At the DD-RSH-CAM level, a rhodium dopant on a calcium site in cubic calcium fluoride (remark: less sure for a partly filled d or f shell; the carriers may be the host's own; a charge may not be stable; the host's gap may be too wide) shows a triple donor level (+3/+2) above Ev of 2.25 eV and a triple donor level (+3/+2) below Ec of 11.10 eV. At the r2SCAN with half a core hole level, an O atom (neighbours In at 2.04 Å (which has 5 O), In at 2.07 Å (6 O), In at 2.11 Å (5 O)) in amorphous In-Zn-O with In:Zn = 5:1 (defect-free cell from quench 5, reconstructed into a lower-energy geometry, 1 eV spectral smearing, energy scale anchored to the experimental peak of ZnO) (remark: such values missed their lab check; a learned potential made the glass) shows an oxygen K-edge photoabsorption onset (defined by σ reaching 0.25 Mb) of 530.90 eV, a center of mass of the O K-edge XAS spectrum between 528 and 548 eV of 538.62 eV, an O K-edge XAS peak position (1st of 4 peaks) of 534.0 eV, an energy of the 2nd of 4 peaks in the O K-edge XANES of 537.0 eV, an energy of the 3rd of 4 absorption maxima at the oxygen K edge of 539.6 eV and an O K-edge XAS peak position (4th of 4 peaks) of 542.4 eV. According to r2SCAN ΔSCF on HSE06 geometries, an O atom (bonded to 2 Al at 1.85 to 1.98 Å and 2 Zn at 2.03 to 2.05 Å; 2.2 Å from the defect's centre; 0.3 Å into the amorphous Al2O3 from the interface) at an O vacancy (charge +2; 0.1 Å into the amorphous Al2O3 from the interface) in a stack of all-amorphous Al2O3-on-InGaZn4O7 stack (remark: atoms' shifts narrowly missed their lab check; one small model of the interface; includes a wider rearrangement of the stack) has an O 1s BE shift (reference: mean peak position inside the amorphous Al2O3, defect absent) of 0.33 eV. At the HSE06 + a hydrogenic model with r2SCAN's band mass level, La on Pb's site in rock-salt PbSe (space group Fm-3m) (remark: spin-orbit coupling matters here, and is left out; less sure for a partly filled d or f shell; this method missed its lab check) shows a donor level (+1/0) above Ev of 0.72 eV and a donor level (+1/0) below Ec of 0.00 eV. At the r2SCAN+rVV10 level, polar orthorhombic (Pca21) Hf0.5Zr0.5O2 with Gd on 12.5% of the cation sites and F on 6.25% of the anion sites (0 GPa, one Hf14Zr14Gd4O60F4 quasirandom supercell, lowest of the unconstrained ferroelectric switching paths found, 32 formula units) (remark: 4f levels left out) shows a volume per cation at the transition state of 34.64 Å3 and a computed bandgap energy (at the transition state) of 4.6 eV. According to binary-encounter-Bethe (BEB) theory on G0W0 levels//ωB97X-D3(BJ), gaseous TaOCl (name: chlorooxotantalum) (remark: not checked against measurements; a ground state's spin is unsure; spin-contaminated; lacks the spin-orbit correction) has a total electron-impact ionization cross section at 10 eV of 0.455 Å², a total electron-impact ionization cross section at 12 eV of 0.926 Å², a total electron-impact ionization cross section at 15 eV of 2.31 Å², a total electron-impact ionization cross section at 20 eV of 4.69 Å², a total electron-impact ionization cross section at 30 eV of 7.55 Å² and a total electron-impact ionization cross section at 50 eV of 9.68 Å². According to HSE06 hybrid DFT, the V_S–Zn_Sn defect complex in free-standing 1L 1T-SnS2 (remark: such values missed their lab check) has an acceptor level (0/−1) above Ev of 2.62 eV, an acceptor level (0/−1) below Ec of -0.10 eV, a (0/-1) transition level referenced to vacuum of -4.82 eV, a double acceptor level (−1/−2) above Ev of 2.90 eV, a double acceptor level (−1/−2) below Ec of -0.38 eV and a (-1/-2) transition level referenced to vacuum of -4.54 eV. At the rev-vdW-DF2//r2SCAN+rVV10 level, the etch step (*Cl)2(*O)2(*OH)3YCl → the surface without it + YCl3(g) (YCl3 leaving; once the site has reacted with 3 HCl) on bare bixbyite Y2O3(111) (1.94 nm² cell) (remark: not checked against measurements) shows a ΔE_rxn (to separated products) of 5.06 eV and an energy required to desorb the volatile reaction product of 3.63 eV. At the DD-PBE0 on HSE06 geometries level, Os on Zr's site in monoclinic ZrO2 (space group P21/c) (charge -3, spin 1/2, about C1 symmetry, nucleus: Zr with 7 O at 2.06 to 2.22 Å, 3.55 Å from the atom with the most spin) (remark: this charge is never the stable one) shows a N↑ − N↓ in the atom's Voronoi cell of 0.003 electrons. At the HSE06 hybrid DFT level, Si on C's site next to a vacancy of C in 4H-SiC (space group P63mc) (on the hexagonal site of C and the quasi-cubic site of C, net spin 1 μB at charge +1 and 0 μB at charge 0, in a metastable form at charge +1) (remark: such barriers missed their lab check, and real ones can be far lower) shows an Eb,n (classical, CC diagram, q = +1 before capture) of 1.27 eV, a Marcus barrier for electron capture in charge state +1 of 0.76 eV and a Marcus barrier height for hole trapping at the defect with charge 0 of 0.21 eV. According to PBEsol on HSE06 geometries, a gallium dopant on an aluminum site complexed with a zirconium dopant on an aluminum site in wurtzite aluminum nitride (charge 0, spin 1/2, about Cs symmetry, nucleus: Al with 4 N at 1.85 to 1.90 Å, 3.21 Å from the atom with the most spin, mean of 2 alike) has a N↑ − N↓ in the atom's Voronoi cell of 0.008 electrons. At the LAK on r2SCAN geometries level, a Zn atom (bonded to 4 O; 2.87 Å from the defect) at interstitial H (charge -1; as a hydroxyl; nearest metals Zn at 2.5 Å, Ga at 2.5 Å, Ga at 2.6 Å, Zn at 2.9 Å and Ga at 3.1 Å) in amorphous In-Ga-Zn-O (In:Ga:Zn = 1:2:1) (remark: such values missed their lab check; a learned potential made the glass; it may ionize in a larger cell; metals trap two of the electrons, and in HSE06 such forms are almost never as stable as charge +1; includes a lasting rearrangement of the glass) shows a QCC C_Q for Zn-67 of -9.9 MHz. According to r2SCAN meta-GGA, oxygen diffusing interstitially in trigonal tantalum hemicarbide (space group P-3m1) (highest saddle point for diffusion in the (001) plane, O coordinated by 3 Ta and 1 C) has a Bader charge on O of -1.30 e and an O Bader volume of 9.1 Å3. According to r2SCAN+rVV10, a polar Pca2_1 Hf0.5Zr0.5O2(001) slab between the Ti faces of two TiN(111) electrodes shorted together (8 cation planes thick, ordered alloy, rock-salt TiN strained to fit the film, abrupt single-domain model, polarization counted from cubic fluorite, with La in place of all the outermost cations and 1/2 O removed for each outermost cation at its top interface) (remark: not checked against measurements; sensitive to spin) has a shift in the average of the top and bottom electron barriers on switching the polarization from down to up of -0.13 eV. At the r2SCAN ΔSCF on r2SCAN+rVV10 geometries level, an O atom (in C2H3O2; bonded to C; accepting an H bond from O) of reacted acetic acid (split into C2H3O2 (on Ta) and H (on O)) on amorphous Ta2O5 with a surface OH density of 4.7 nm⁻² (0.79 nm⁻² coverage) (remark: not checked against measurements; one small patch, and a learned potential made the glass; the surface is metastable, as it has a lower form; other products may be lower) shows an O 1s binding energy shift relative to O bonded to C in gas-phase AcOH of -1.90 eV, an O 1s CLS in the initial-state approximation, relative to O bonded to C in isolated AcOH molecules of -0.24 eV and a final-state contribution to the O 1s core-level shift relative to O bonded to C in gas-phase AcOH of -1.66 eV. According to HISS, a missing arsenic atom near the interface of Al0.25Ga0.75As coherently grown on GaAs(001) (9.2-Å depth into GaAs relative to interface 1, bonded to 4 Ga atoms) (remark: one site in one model; a metastable level in HSE06; the defect moves or rebonds away from this site; not converged with the cell's size; the same calculation in HSE06 missed its lab check) has a thermodynamic charge-state transition energy (-1/-2) from the valence band top of GaAs of 1.26 eV and a thermodynamic charge-state transition energy (-2/-3) from the valence band top of GaAs of 0.81 eV. According to PBEsol on rescaled r2SCAN geometries, the F-H complex (off-center substitutional F at the Ru site, interstitial H) in hexagonal ruthenium (space group P63/mmc) (supercell: 96 sites, separation: 2.04 Å, shared host neighbors: none, Ru neighbors: 4 for F, 3 for H) (remark: not checked against measurements; may include binding to the vacancy beside F; the interaction reaches far, so further shells and periodic images may matter) has a binding energy (positive for attraction) of 0.282 eV. At the r2SCAN+rVV10 level, the ligand transfer F* + AlCl(CH3)2 → Cl* + AlF(CH3)2, which hands Cl to a top Al atom (originally bonded to 2 O and 2 F; already with 1 Cl in place of as many F) on fluorinated α-phase Al2O3(0001) with 10.2 F per square nanometre (simulation cell with a 1.37 nm² cross-section parallel to the surface) (remark: not checked against measurements; the starting surface has a lower form) shows a reactant adsorption energy before reaction (negative means binding) of -1.76 eV and a reaction energy from the separated reactants to the separated products of 1.07 eV. At the r2SCAN ΔSCF on r2SCAN+rVV10 geometries level, an N atom (bonded to 2 C, and to In of the surface) of intact adsorbed pyridine on pristine bixbyite-type In2O3(111) (0.56 nm⁻² coverage) (remark: not checked against measurements) shows a ΔBE(N 1s) relative to N bonded to 2 C in gaseous pyridine of 0.53 eV, an initial-state part of the N 1s shift (relative to N bonded to 2 C in gaseous pyridine) of 2.22 eV and a final-state (screening) part of the N 1s shift (relative to N bonded to 2 C in gaseous pyridine) of -1.69 eV. According to RPBE on rescaled r2SCAN geometries, a chlorine interstitial in tetragonal molybdenum disilicide (space group I4/mmm) (energetically most favorable site, gaseous Cl2 as the Cl reservoir) (remark: not checked against measurements) has a solution energy E_sol excluding zero-point energy of 8.00 eV and an energy of dissolution (r2SCAN ZPVE included) of 8.05 eV. According to PBEsol ΔSCF on HSE06+D3(BJ) geometries, a Si atom (bonded to 3 O at 1.65 to 1.66 Å and 1 Si at 2.42 Å; 1.4 Å from the defect's centre; 3.3 Å into the amorphous SiO2 from the interface) at an O vacancy (charge 0; 2.7 Å into the amorphous SiO2 from the interface) in a stack of amorphous SiO2/monolayer MoS2 stack (remark: atoms' shifts narrowly missed their lab check; one small model of the interface; the frozen core made Si's shifts 12% too large in test molecules) has a Si 2p BE shift (reference: mean peak position inside the amorphous SiO2, defect absent) of -0.65 eV, a Si 2p binding energy shift due to initial-state effects, relative to the line averaged over the interior of the amorphous SiO2 before the defect is introduced of -0.08 eV and a final-state contribution to the Si 2p core-level shift relative to the mean line inside defect-free amorphous SiO2 of -0.57 eV. At the r2SCAN+rVV10 level, the reaction Ti* + 4 F* + HI(g) → Ti vacancy + TiF3I(g) + HF(g) at a top Ti atom (originally bonded to 4 O and 2 F) on anatase TiO2(101) fluorinated to 10.3 F per nm² (simulation cell with a 1.16 nm² cross-section parallel to the surface) (remark: this method missed its lab check on which materials etch) shows an overall reaction energy, normalised to the number of atoms removed of 3.92 eV. According to r2SCAN+rVV10, (Sr, W) co-doped monoclinic Hf0.5Zr0.5O2 (P21/c) with 3.12% Sr and 3.12% W on the cation sites (no applied stress, one SQS realization with cell contents Hf15Zr15SrWO64) has an effective number of nearest neighbors of W of 6.3, a d_mean(W), bond length of 1.974 Å, an effective number of nearest neighbors of O of 3.3 and a d_mean(O), bond length of 2.129 Å. At the PBEsol (partly with r2SCAN force constants) + T-matrix level, an oxygen interstitial in cubic boron nitride (space group F-43m) (q = +1, spin S = 1/2) (remark: not checked against measurements; the defect's scattering is probably a little low; a charged defect's resonance can depend on the cell's size; leaves out scattering by the defect's spin or reorientation; from a small supercell, whose images affect the defect strongly) shows a lowest phonon scattering resonance frequency (sharp or broad) from phase-shift analysis of 9.5 THz. According to r2SCAN+rVV10, an adsorbed zinc cluster of 5 atoms on single-layer MoTe2 (lowest-energy isomer identified, without surface reaction) (remark: this method missed its lab check) has an Eb/n relative to isolated adatoms (positive = attractive) of 0.36 eV, an energy required to detach a single atom from the cluster onto the bare surface as an isolated adatom of 0.54 eV, an E/atom above the bulk metal of 1.12 eV, an Eb/n relative to isolated gas-phase atoms (positive = bound) of 0.57 eV and an energy to split into supported clusters of 3 and 2 atoms of 0.70 eV. At the r2SCAN with semicore states level, an O atom (bonded to 4 In at 2.17 to 2.53 Å) in amorphous In-Ga-O with In:Ga = 3:1 (melt-quench model no. 6, without defects) (remark: such values missed their lab check; a learned potential made the glass) shows an oxygen-17 quadrupolar coupling C_Q of 3.37 MHz. At the binary-encounter-Bethe (BEB) theory on Hartree-Fock orbitals with an ωB97M-V threshold level, gaseous Sc(NEtMe)2(OH) (name: bis(ethylmethylamido)(hydroxo)scandium) (remark: not checked against measurements) shows a peak total electron-impact ionisation cross-section of 26.2 Å² and an incident electron energy at maximum ionization cross section of 78 eV. According to r2SCAN+rVV10, the ligand transfer O* + WOF4 → O-WOF3* + F*, which hands F to a top Mg atom (originally bonded to 5 O) on adsorbate-free MgO(100) (simulation cell with a 1.41 nm² cross-section parallel to the surface) (remark: the saddle may be that of another motion) has a zero-point energy correction to the activation barrier, relative to the adsorbed state of -0.02 eV and a zero-point vibrational energy correction to the TS energy, with separated reactants as the zero of energy of 0.02 eV. At the HSE06 hybrid DFT level, Bi on Ba's site in tetragonal BaTiO3 (space group P4mm) (with the pure elements as reservoirs) (remark: the perfect host is probably unstable at 0 K; not checked against measurements) shows a ΔHf (EF = E_VBM + Eg/2) of 3.71 eV, an equilibrium charge state for a mid-gap Fermi level of 1 e and an E_form at the VBM (q = +1) of 2.04 eV. According to r2SCAN molecular dynamics, one impact of a neutral 15 eV Ar atom on initially bare Si(100), with buckled dimers (p(2×2)), after adding 10.2 Cl per nm² (incident along the normal, on a line that passes 1.55 Å from Cl 0.7 Å below the top and 1.81 Å from Cl 1.9 Å below the top, slab at 0 K, depths below the host's highest atom, negative above it) (remark: one trajectory, not a mean) has an instantaneous depth of the bombarding particle 1.3 fs into the trajectory of -2.67 Å, an instantaneous depth of the bombarding particle 8.9 fs into the trajectory of -2.02 Å, an instantaneous depth of the bombarding particle 16.6 fs into the trajectory of -1.37 Å, an instantaneous depth of the bombarding particle 24.6 fs into the trajectory of -0.73 Å, an instantaneous depth of the bombarding particle 29.9 fs into the trajectory of -0.35 Å and an instantaneous depth of the bombarding particle 33.6 fs into the trajectory of -0.11 Å. According to HSE06-D3(BJ) on r2SCAN+rVV10 geometries, a bilayer of GaSe-type Ga2SSe (Se-Ga-Ga-S from the bottom) on GaS in AbbA AccA stacking (sites lettered from the bottom, anions in capitals, strained to a common lattice) (remark: not checked against measurements; sensitive to the layer spacing, which this method didn't relax) has an energy vs. the AbbA BaaB stacking of 92.28 meV per unit cell. According to LC-ωPBE-D3(BJ)/SMD//B3LYP-D4, the aqueous cleavage of the Ge-Si bond of GeH(OH)2-SiH3 (a cluster model of SiGe) by F⁻ with NH4⁺ (3 further explicit waters, etchant at 1 mol/L, its parts already together, associative path) (remark: this method missed its lab check; ωB97M-V's barriers for Ge and SiGe are far above those from measured etch rates) has a Δ‡G at 25 °C (greatest increase from the reactants or any preceding local minimum) of 155.0 kJ/mol and a log10 of the reaction rate per bond in 1/s from the Eyring equation at 25 °C with the preassociated etchant complex at 1 M of -14.4.